Computed values

Within OFR2, Nb$_{5}$Pt (space group C2/m, monoclinic) is found to have a formation energy of -0.26 eV/atom. When NiSi2 (Fm-3m) is measured, the formation enthalpy is -94.2 kJ/mol (298 K). NiSi2 (space group Pnnm) was studied in RPA@r2SCAN, where its formation energy equals -0.11 eV/atom. Within SevenNet-l3i5 (machine-learned potential), CrS$_{2}$ (space group I$\bar{4}$2d, tetragonal) (remark: doubtful: it includes the strain energy of another functional's geometry) is found to have a formation energy of -0.36 eV/atom. Within r2SCAN+D3(BJ), H$_{3}$ILiN (space group P2$_{1}$, monoclinic) is found to have a formation energy of -0.84 eV/atom. C$_{18}$H$_{12}$AuS$_{12}$ (space group P$\bar{1}$, triclinic) was studied in PET-OMAD-S (machine-learned potential) (remark: doubtful: it includes the strain energy of another functional's geometry), where its formation energy equals 0.08 eV/atom. Ga8N3Sb5 (space group P3m1) was studied in PET-OMAD-S (machine-learned potential), where its formation energy equals 0.15 eV/atom. Co$_{3}$Fe$_{8}$MnNi$_{4}$ (space group P4mm, tetragonal) was studied in PET-OMat-S (machine-learned potential), where its formation energy equals 0.00 eV/atom. LiBiO2 (space group P4/nmm) was studied in TPSS (remark: doubtful: it includes the strain energy of another functional's geometry), where its formation energy equals -1.47 eV/atom. Within rev-vdW-DF2, PtS$_{6}$Zr$_{2}$ (space group P$\bar{3}$m1, trigonal) is found to have a formation energy of -1.30 eV/atom. Co$_{2}$Ni$_{3}$Pt$_{2}$ (space group Cmmm, orthorhombic) was studied in MACE-MPA-0 (machine-learned potential), where its formation energy equals -0.01 eV/atom. Within MACE-MPA-0 (machine-learned potential), HgMn$_{4}$S$_{4}$Te (space group Cm, monoclinic) is found to have a formation energy of -0.40 eV/atom. Within DFT-PBEsol, Hg$_{5}$MgTe$_{6}$ (space group P3m1, trigonal) is found to have a formation energy of -0.27 eV/atom. C$_{3}$Nb$_{2}$Zr$_{2}$ (space group C2/m, monoclinic) was studied in r2SCAN+rVV10, where its formation energy equals -0.89 eV/atom. Bi$_{3}$InSe$_{6}$ (space group R$\bar{3}$m, rhombohedral) (R$\bar{3}$m ordering, 17% unlike pairs) was studied in MACE-MPA-0 (machine-learned potential) (remark: doubtful: it includes the strain energy of another functional's geometry), where its formation energy equals -0.42 eV/atom. Within DFT (r2SCAN), Ir$_{5}$MoSi$_{4}$ (space group P4/mmm, tetragonal) is found to have a formation energy of -0.36 eV/atom. Al$_{3}$AsBi$_{4}$In$_{2}$ (space group R3m, rhombohedral) was studied in revTPSS (remark: doubtful: it includes the strain energy of another functional's geometry), where its formation energy equals 0.10 eV/atom. Within PET-OMat-S (machine-learned potential), CoS$_{6}$Ti$_{3}$ (space group R3, rhombohedral) (R3 ordering, 50% unlike pairs) is found to have a formation energy of -1.16 eV/atom. Within DFT (r2SCAN), C$_{4}$MoSiTi$_{2}$ (space group C2/m, monoclinic) is found to have a formation energy of -0.32 eV/atom. Within r2SCAN+D3(BJ), HfS$_{3}$Se$_{3}$Sn$_{2}$ (space group R3, rhombohedral) is found to have a formation energy of -0.85 eV/atom. GaInPt$_{4}$Y$_{2}$ (space group P$\bar{3}$m1, trigonal) was studied in PET-OMat-S (machine-learned potential), where its formation energy equals -1.00 eV/atom. Within DFT-PBEsol, RuCo6Ni (space group P4/mmm) is found to have a formation energy of 0.09 eV/atom. K2MoBr5I (space group I4mm) was studied in mBEEF (remark: doubtful: it includes the strain energy of another functional's geometry), where its formation energy equals -1.27 eV/atom. Cu$_{2}$PdTe$_{6}$ (space group P$\bar{3}$1m, trigonal) was studied in r2SCAN-L (remark: doubtful: it includes the strain energy of another functional's geometry), where its formation energy equals -0.09 eV/atom. Within PET-OMAD-S (machine-learned potential), C$_{18}$H$_{12}$CuS$_{12}$ (space group P$\bar{1}$, triclinic) (remark: doubtful: it includes the strain energy of another functional's geometry) is found to have a formation energy of 0.08 eV/atom. Within DFT (r2SCAN), Ba$_{3}$Ge$_{4}$In$_{2}$ (space group C2/m, monoclinic) is found to have a formation energy of -0.61 eV/atom. Within DFT (r2SCAN), Cu$_{3}$FeTi$_{4}$ (space group P4/mmm, tetragonal) (remark: doubtful) is found to have a formation energy of -0.12 eV/atom. Sr2Ni2Al (space group Immm) was studied in RPA@r2SCAN, where its formation energy equals -0.19 eV/atom. Within vdW-DF-C09, F$_{6}$PbPd (space group R$\bar{3}$m, rhombohedral) is found to have a formation energy of -1.89 eV/atom. InRhF6 (space group R-3) was studied in WC (remark: doubtful: it includes the strain energy of another functional's geometry), where its formation energy equals -1.93 eV/atom. FeGa$_{2}$Ti$_{2}$ (space group P4/mbm, tetragonal) was studied in DFT-PBEsol, where its formation energy equals -0.35 eV/atom. Al$_{4}$AsP$_{3}$S$_{8}$Se$_{8}$ (space group C2, monoclinic) was studied in hybrid DFT (HSE06) (remark: doubtful: it includes the strain energy of another functional's geometry), where its formation energy equals -0.53 eV/atom. Within DFT-PBEsol, ZnHfO3 (space group R-3) is found to have a formation energy of -2.69 eV/atom.